{"compound": "orthorhombic intermetallic LaAuZn", "space_group": "Pnma", "method": "r²SCAN", "field gradient Vzz (La) [×10²¹ V/m²]": 4.49, "field gradient's asymmetry (La)": 0.53, "quadrupole coupling size (La) [MHz]": 22.4, "highest NQR line (La) [MHz]": 4.66, "field gradient Vzz (Zn) [×10²¹ V/m²]": 6.55, "field gradient's asymmetry (Zn)": 0.00}
{"compound": "monoclinic NiP₂S₆", "space_group": "C2", "method": "HSE06", "theoretical least direct gap [eV]": 1.10, "theoretical band gap with spin-orbit coupling [eV]": 0.98}
{"compound": "orthorhombic Cs₅NbO₄F₂", "space_group": "Amm2", "method": "r²SCAN+rVV10", "energy above hull [meV/atom]": 28, "cohesive energy [eV/atom]": 4.55, "density [g/cm³]": 4.64}
{"compound": "hexagonal intermetallic SmCuIn", "space_group": "P6̄2m", "method": "r²SCAN", "mean Bader charge (Sm) [e]": 1.41, "mean Bader charge (Cu) [e]": -0.94, "mean Bader charge (In) [e]": -0.47}
{"compound": "triclinic C₁₈H₁₂CuIN₆S₂", "space_group": "P1̄", "method": "r²SCAN+rVV10", "electron mass (at 6° from [110]) [m_e]": 6.3}
{"compound": "orthorhombic intermetallic SrMgCu₁₀", "space_group": "Pmmm", "method": "r²SCAN", "theoretical band gap [eV]": 0.00}
{"compound": "orthorhombic intermetallic HfCo₂Sn₂", "space_group": "Pmmn", "method": "r²SCAN", "electrons per atom (filled shells, Hf 5d)": 3.1, "band centre from the Fermi level (filled shells, Hf 5d) [eV]": -2.68, "electrons per atom (filled shells, Co 3d)": 8.0, "band centre from the Fermi level (filled shells, Co 3d) [eV]": -1.86, "electrons per atom (filled shells, Sn 5s)": 1.3, "band centre from the Fermi level (filled shells, Sn 5s) [eV]": -8.13}
{"compound": "cubic Mn₂PdS₄ (manganese palladium sulfide)", "space_group": "Fd3̄m", "method": "r²SCAN", "elastic constant (C11) [GPa]": 109, "elastic constant (C12) [GPa]": 67.1, "elastic constant (C44) [GPa]": 31.4}